Computed values

Q: What does DFT-r2SCAN give for the Mo–N antisite pair in dimolybdenum nitride (Pmmn, orthorhombic) (charge: 0) (remark: ends as another defect, in which an exchanged atom lies far from the site that it was given)?
A: The energy to exchange two nearby atoms is 9.89 eV.

Q: What does DFT-HSE06 give for a H interstitial defect in MgMo3S4 (P-1, triclinic)?
A: The transition level above valence band (+1/-1) is 1.59 eV and the transition level below conduction band (+1/-1) is 0.30 eV.

Q: What does DFT-r2SCAN give for a disordered solid solution of In2O2.938Se0.062 (Ia-3, cubic)?
A: The volume is 13 Å³/atom.

Task: estimate the r2SCAN with HSE06 band edges result for the Mg vacancy in α-magnesium orthogermanate (crystallographic site 4a located at 0, 0, 0).
Answer: emission width at 300 K (electron capture at charge -1) 0.72 eV